As on Si's site next to Pt on Si's site in diamond cubic Si (space group Fd-3m) (charge -1, spin 1, about C3v symmetry, nucleus: Si with 1 Pt at 2.31 Å and 3 Si at 2.33 to 2.36 Å, 2.31 Å from the atom with the most spin, mean of 3 alike) was studied in DD-PBE0 on HSE06 geometries (remark: the ground state is unsure; sensitive to the k-mesh), where its net spin within the atom's Voronoi cell equals 0.191 electrons. Within harmonic transition-state theory on rev-vdW-DF2, the reaction I2* → 2 I* on Ni-terminated δ-Ni2Si(100) (axes b < a < c) (remark: this method missed its lab check on barriers; the saddle is mainly another motion than the bond's breaking; a reactant or product has no intact minimum) is found to have a log10 of the reverse rate coefficient in s⁻¹ per surface site at 300 °C, for unit coverages of the reacting species of -10.1. Within LAK on r2SCAN geometries, a Ga atom (bonded to 4 O; 2.46 Å from the defect) at interstitial H (charge -1; as H on metal; nearest metals Ga at 1.6 Å, Ga at 2.2 Å, Ga at 2.5 Å, Ga at 2.6 Å and Ga at 3.2 Å) in amorphous Ga2O3 (remark: such values missed their lab check; a learned potential made the glass; usually not the lowest form at this charge; includes a lasting rearrangement of the glass) is found to have a C_Q(⁷¹Ga) of 23.5 MHz. A Zn atom (bonded to 4 O; 2.49 Å from the defect) at interstitial H (charge -1; as a hydroxyl; nearest metals Zn at 2.5 Å, Ga at 2.6 Å, Zn at 2.6 Å, Zn at 2.6 Å and Zn at 2.6 Å) in amorphous Ga-Zn oxide (Ga:Zn = 1:1) was studied in HSE06 on r2SCAN geometries (remark: such values missed their lab check; a learned potential made the glass; it may ionize in a larger cell; metals trap two of the electrons, and in HSE06 such forms are almost never as stable as charge +1; includes a lasting rearrangement of the glass), where its electric quadrupole interaction constant C_Q(⁶⁷Zn) equals -16.2 MHz. A Hf atom (bonded to 7 O at 2.09 to 2.23 Å and 1 N at 2.66 Å; 2.6 Å into the amorphous HfO2 from the electrode's outer plane) in a stack of metal-insulator-metal stack (amorphous HfO2, TiN(001) electrodes, O excess of 5.2 atoms/nm²) was studied in LAK ΔSCF on r2SCAN geometries (remark: atoms' shifts narrowly missed their lab check; one small model of the interface; the stack has a lower, rebuilt form; the shift's zero is unsure by a few tenths of an eV; the frozen core made Hf's shifts 21% too large in test molecules), where its Hf 4f core-electron binding energy shift (ΔCEBE), zeroed at the mean for amorphous HfO2 lying 3 to 5.5 Å from the metal equals -0.04 eV. Tricarbonyl(2,3-dimethylbutadiene)ruthenium adsorbed on a full inhibitor layer of ethanol (bound by EtOH → C2H5O* + ½ H2; 4.7 per nm²) on clean Cu(111) (1.48 nm² periodic slab, gas held at 10 Pa) was studied in transition-state theory on optB88-vdW//r2SCAN+rVV10 (remark: not checked against measurements; with estimated vibrations), where its log10 of the equilibrium site occupancy (fraction of sites) by the intact molecule at 250 °C, neglecting reactions equals -9.3. Se-substitutional Cl in freestanding ML 1T-HfSe2 was studied in r2SCAN+rVV10 (remark: depends on the cell's size; a lower bound, as the guest's own compounds aren't counted; not checked against measurements), where its formation energy of the neutral defect under Hf-rich conditions, with μ_Cl referenced to Cl2 gas equals -2.77 eV and its formation energy of the neutral defect under Se-rich conditions, with μ_Cl referenced to Cl2 gas equals -0.57 eV. Within CCSD(T)//ωB97X-D3(BJ), the dissociation of CdF2 into CdF and F in the gas phase (remark: not checked against measurements) is found to have a 0 K bond dissociation energy of 4.43 eV. interstitial N inside the layer in free-standing monolayer ZrNCl (β) was studied in hybrid DFT (HSE06) (remark: not checked against measurements), where its defect formation energy in the neutral charge state, with the chemical potential set by N2 gas equals 3.82 eV. Within ωB97X-D3(BJ), gaseous HfEt(NMe2)2⁻ (singlet, anion of: bis(dimethylamido)(ethyl)hafnium) (remark: more diffuse functions might bind the anion more) is found to have a ZPVE of 6.096 eV. Within hybrid DFT (HSE06), molybdenum replacing aluminum (Mo_Al) in ScAl7N8 (space group Cm) (alloy with ordered site occupancy, 2a crystallographic site with 4 adjacent nitrogen atoms, 1.91 Å away on average) (remark: a charge may not be stable) is found to have a minimum stable charge q_min of -2 e. Within HSE06 on r2SCAN geometries, an In atom (neighbours O at 2.15, 2.17, 2.18, 2.21, 2.23 and 2.24 Å; nearest metal Zn at 3.07 Å; 6.02 Å from the defect) at an O vacancy holding one H (charge 0; as H on metal; the missing O was bonded to 2 In, 1 Ga and 1 Zn; nearest metals Ga at 2.1 Å, In at 2.2 Å, Zn at 2.3 Å, In at 2.3 Å and Zn at 3.3 Å) in InGaZnO4 with an amorphous structure (remark: not checked against measurements; a learned potential made the glass; the structure isn't a minimum in HSE06; it may ionize in a larger cell; this method's Ga and In couplings were 30 to 70% too small in two measured radicals; the isotropic part lacks core polarization; this form is never the stable one in HSE06) is found to have a ¹¹⁵In Fermi contact hyperfine coupling of 80.0 MHz, a smallest-magnitude principal value of the ¹¹⁵In hyperfine tensor of 79.0 MHz, a principal value of A(¹¹⁵In) with the second-largest magnitude of 79.0 MHz and a ¹¹⁵In hyperfine coupling tensor principal component (largest in magnitude) of 83.0 MHz. Within RPBE on rescaled rev-vdW-DF2 geometries, subsurface N_i in WSi2(112) (tetragonal, Si termination) (1.2 × 10¹⁴ N atoms/cm², most stable position in the 2.15–4.3 Å depth range) (remark: the same calculation in rev-vdW-DF2 missed its lab check on pure metals) is found to have a formation energy of absorbed N from gas-phase NH3 with 3/2 H2(g) as by-product (negative means exothermic) of 3.16 eV and an energy relative to adsorbed N of 2.91 eV. Within ωB97M-V//ωB97X-D3(BJ), the gas-phase dissociative ionization e⁻ + CF3CH=CHCF3 → CF3CHCHCF2⁺ + F + 2 e⁻ (parent molecule: (E)-1,1,1,4,4,4-hexafluoro-2-butene) is found to have a thermochemical threshold E_th(0 K) of 13.00 eV. An O atom (bonded to 1 In and 4 Zn; 2.71 Å from the defect) at an O vacancy holding two H (charge 0; as two H on metals; the missing O was bonded to 3 In; nearest metals In at 2.0 Å, In at 2.3 Å, In at 2.8 Å, Zn at 3.5 Å and Zn at 3.6 Å) in amorphous In-Zn-O with In:Zn = 1:5 was studied in DFT (r2SCAN) (remark: such values missed their lab check; a learned potential made the glass), where its C_Q (e²qQ/h) of ¹⁷O equals 1.57 MHz and its asymmetry parameter of the nuclear quadrupole interaction equals 0.59. CaNi12B6 (space group R-3m) (r²SCAN geometry) was studied in LAK, where its ρλ along the a axis at constant λ equals 14.4 ×10⁻¹⁶ Ω m², its c-axis ρ₀λ figure of merit in the constant-mean-free-path approximation equals 13.6 ×10⁻¹⁶ Ω m² and its ρλ product (constant mean free path, from the direction-averaged conductivity) equals 14.1 ×10⁻¹⁶ Ω m².